crystal & space group & theory & plasma frequency ω$_{p}$ [eV] & rms electron group velocity at E$_{F}$ [×10⁵ m/s] & λ × ρ$_{0}$ [×10⁻¹⁶ Ω m²] & lowest Drude plasma frequency [eV] & maximum plasma frequency [eV] & ρλ product along the best axis [×10⁻¹⁶ Ω m²] \\
\hline
Pd$_{2}$CuIn & P4/mmm, no. 123 & DFT-r2SCAN & 4.92 & 7.88 & 18.1 & 4.30 & 5.96 & 13.1 \\
Y$_{4}$InSnN$_{2}$ & P$\bar{6}$m2, no. 187 & DFT-r2SCAN & 3.77 & 5.12 & 18.7 & 1.18 & 4.54 & 13.1 \\
Ca$_{2}$Pd$_{3}$Au & R$\bar{3}$m, no. 166 & DFT-r2SCAN & 4.26 & 5.94 & 17.2 & 3.90 & 4.89 & 13.7 \\
La2IrZn & P21/m & DFT-r2SCAN & 3.58 & 3.88 & 16.0 & 3.11 & 4.03 & 13.0 \\
monoclinic Pt₈ZnB₂ & No. 12 & DFT-r2SCAN & 3.93 & 4.38 & 15.6 & 3.75 & 4.06 & 14.4 \\
Nb$_{4}$C$_{2}$BiAs & P$\bar{6}$m2, no. 187 & DFT-r2SCAN & 4.39 & 5.21 & 14.7 & 4.34 & 4.49 & 14.3 \\
Ni$_{12}$Sn$_{3}$Te & P4/mmm, no. 123 & DFT-r2SCAN & 2.41 & 2.54 & 22.8 & 1.50 & 2.76 & 17.2 \\
Hf$_{2}$FeRh & P4/mmm, no. 123 & DFT-r2SCAN & 4.54 & 4.92 & 12.4 & 4.18 & 5.18 & 9.69 \\